1. Ba2GeSe5Te in Cmc21, No. 36: r²SCAN+rVV10 DOS-weighted average of E − E_F over occupied Te 5s states -11.75 eV, tellurium 5p occupation number per atom 3.5, selenium 4p occupation number per atom 4.8, DOS-weighted average of E − E_F over occupied Se 4p states -2.67 eV
2. AuIn4S3 in Pmmn, No. 59: r²SCAN+rVV10 DOS-weighted average of E − E_F over occupied S 3p states -3.85 eV
3. La4TeSeS2 in P2/m: r²SCAN+rVV10 DOS-weighted average of E − E_F over occupied Te 5p states -3.80 eV, selenium 4p occupation number per atom 4.5, DOS-weighted average of E − E_F over occupied Se 4p states -4.13 eV, sulfur 3p occupation number per atom 4.4, DOS-weighted average of E − E_F over occupied S 3p states -4.77 eV
4. Bi2Ga3 in R-3c, No. 167: r²SCAN+rVV10 DOS-weighted average of E − E_F over occupied Bi 6p states -3.19 eV
5. EuCd2As2 in P-3m1: r²SCAN+rVV10 DOS-weighted average of E − E_F over occupied As 4s states -11.68 eV, arsenic 4p occupation number per atom 4.3, DOS-weighted average of E − E_F over occupied As 4p states -3.38 eV
6. ZrInBi2 in P4/mmm: r²SCAN+rVV10 DOS-weighted average of E − E_F over occupied Bi 6s states -11.09 eV, bismuth 6p occupation number per atom 3.3, DOS-weighted average of E − E_F over occupied Bi 6p states -3.26 eV
7. Ge2La6Sb3Te in C2/m, No. 12: r²SCAN+rVV10 DOS-weighted average of E − E_F over occupied Te 5s states -11.26 eV, tellurium 5p occupation number per atom 4.5, DOS-weighted average of E − E_F over occupied Te 5p states -3.04 eV
8. AgCuScSe3 in Cmcm, No. 63: r²SCAN+rVV10 DOS-weighted average of E − E_F over occupied Se 4p states -2.74 eV
9. GePd3Sb4Sr2 in P-4m2, No. 115: DFT-r2SCAN DOS-weighted average of E − E_F over occupied Sb 5s states -9.70 eV, antimony 5p occupation number per atom 3.7, DOS-weighted average of E − E_F over occupied Sb 5p states -3.39 eV
10. BaGa2Bi2 in I4/mmm: r²SCAN+rVV10 DOS-weighted average of E − E_F over occupied Bi 6s states -10.95 eV, bismuth 6p occupation number per atom 3.5, DOS-weighted average of E − E_F over occupied Bi 6p states -2.70 eV
11. InSbTe2 in P21/m: r²SCAN+rVV10 DOS-weighted average of E − E_F over occupied Sb 5p states -3.52 eV, tellurium 5s occupation number per atom 1.8, DOS-weighted average of E − E_F over occupied Te 5s states -11.44 eV, tellurium 5p occupation number per atom 4.2, DOS-weighted average of E − E_F over occupied Te 5p states -3.08 eV
12. AsS3Si2Y6 in C2/m, No. 12: DFT-r2SCAN DOS-weighted average of E − E_F over occupied As 4p states -2.95 eV, sulfur 3p occupation number per atom 4.7, DOS-weighted average of E − E_F over occupied S 3p states -4.77 eV
13. Li2PaSe4Ti in P2/m, No. 10: DFT-r2SCAN DOS-weighted average of E − E_F over occupied Se 4p states -3.80 eV
14. Sb5TeY6 in C2/m, No. 12: r²SCAN+rVV10 DOS-weighted average of E − E_F over occupied Te 5s states -12.43 eV, tellurium 5p occupation number per atom 4.6, DOS-weighted average of E − E_F over occupied Te 5p states -4.09 eV
15. AgCl8MnPb2 in P2/m, No. 10: r²SCAN+U+rVV10 DOS-weighted average of E − E_F over occupied Mn 3d states -3.23 eV, chlorine 3p occupation number per atom 5.5, DOS-weighted average of E − E_F over occupied Cl 3p states -2.40 eV
16. Bi5TiY3 in P63/mcm, No. 193: r²SCAN+rVV10 DOS-weighted average of E − E_F over occupied Bi 6p states -2.84 eV
17. YbMg2Sb2 in P-3m1: r²SCAN+rVV10 DOS-weighted average of E − E_F over occupied Sb 5p states -3.16 eV
18. AsCoIn in Pmn21, No. 31: DFT-r2SCAN DOS-weighted average of E − E_F over occupied As 4s states -11.39 eV, arsenic 4p occupation number per atom 3.4, DOS-weighted average of E − E_F over occupied As 4p states -3.78 eV
19. CCe2Cr2Si2 in C2/m, No. 12: DFT-r2SCAN DOS-weighted average of E − E_F over occupied Si 3p states -2.61 eV, carbon 2p occupation number per atom 3.1, DOS-weighted average of E − E_F over occupied C 2p states -3.04 eV
20. AcPdScTe3 in P21/m, No. 11: r²SCAN+rVV10 DOS-weighted average of E − E_F over occupied Ac 5f states -3.65 eV, tellurium 5s occupation number per atom 1.7, DOS-weighted average of E − E_F over occupied Te 5s states -11.60 eV, tellurium 5p occupation number per atom 4.5, DOS-weighted average of E − E_F over occupied Te 5p states -3.30 eV
21. Sn3TeSe3 in P21/m: r²SCAN+rVV10 DOS-weighted average of E − E_F over occupied Te 5p states -3.01 eV, selenium 4p occupation number per atom 4.5, DOS-weighted average of E − E_F over occupied Se 4p states -2.92 eV
22. β-As2Th: DFT-r2SCAN DOS-weighted average of E − E_F over occupied As 4p states -2.19 eV
23. Cu2GeTe3 in Imm2, No. 44: r²SCAN+rVV10 DOS-weighted average of E − E_F over occupied Te 5s states -11.95 eV, tellurium 5p occupation number per atom 4.4, DOS-weighted average of E − E_F over occupied Te 5p states -3.56 eV
24. AsS4Y5 in Immm, No. 71: DFT-r2SCAN DOS-weighted average of E − E_F over occupied S 3p states -5.52 eV
25. GaSeSn in R-3m, No. 166: r²SCAN+rVV10 DOS-weighted average of E − E_F over occupied Sn 5p states -3.42 eV, selenium 4p occupation number per atom 4.4, DOS-weighted average of E − E_F over occupied Se 4p states -4.11 eV
26. Ba2Sb4Sn2Sr in C2/m, No. 12: r²SCAN+rVV10 DOS-weighted average of E − E_F over occupied Sb 5s states -9.37 eV, antimony 5p occupation number per atom 4.1, DOS-weighted average of E − E_F over occupied Sb 5p states -2.63 eV
27. AuInSb in P3m1, No. 156: r²SCAN+rVV10 DOS-weighted average of E − E_F over occupied Sb 5s states -9.15 eV, antimony 5p occupation number per atom 3.3, DOS-weighted average of E − E_F over occupied Sb 5p states -3.10 eV
28. GeIrTe4 in C2/m: r²SCAN+rVV10 DOS-weighted average of E − E_F over occupied Te 5s states -11.46 eV, tellurium 5p occupation number per atom 4.1, DOS-weighted average of E − E_F over occupied Te 5p states -3.25 eV
29. As4PY5 in I4/m, No. 87: DFT-r2SCAN DOS-weighted average of E − E_F over occupied P 3p states -2.32 eV
30. MoS2Se2Ta in P-6m2, No. 187: r²SCAN+rVV10 DOS-weighted average of E − E_F over occupied S 3p states -3.37 eV
31. EuBiSb in Cmcm: r²SCAN+rVV10 DOS-weighted average of E − E_F over occupied Bi 6p states -2.46 eV, antimony 5s occupation number per atom 1.6, DOS-weighted average of E − E_F over occupied Sb 5s states -9.48 eV, antimony 5p occupation number per atom 3.3, DOS-weighted average of E − E_F over occupied Sb 5p states -2.94 eV
32. Ba2CaTe4Y in P2/m, No. 10: r²SCAN+rVV10 DOS-weighted average of E − E_F over occupied Te 5p states -3.68 eV